Computed values

With r²SCAN+rVV10, we obtain for gaseous AlF2Br a dimerisation energy (per dimer, negative if bound) of -2.16 eV. Calculations on gaseous InF(OCH3)2 with rev-vdW-DF2//r²SCAN+rVV10 (remark: only r2SCAN+rVV10 has a lab check's verdict) yield a dimerisation energy (per dimer, negative if bound) of -2.03 eV.